Q: What does r2SCAN+D3 give for amorphous As39Ge7Si6S48 (remark: a learned potential made the glass)?
A: The per-atom formation energy is -0.165 eV atom⁻¹.

Task: estimate the r2SCAN+rVV10 result for amorphous Si0.73Mg0.27O0.399N0.888 (remark: a learned potential made the glass).
Answer: specific heat capacity in the harmonic approximation at 100 K 0.211 kJ/(kg K), specific heat capacity in the harmonic approximation at 150 K 0.375 kJ/(kg K), specific heat capacity in the harmonic approximation at 200 K 0.520 kJ/(kg K), specific heat capacity in the harmonic approximation at 250 K 0.642 kJ/(kg K), specific heat capacity in the harmonic approximation at room temperature 0.744 kJ/(kg K) and specific heat capacity in the harmonic approximation at 400 K 0.892 kJ/(kg K)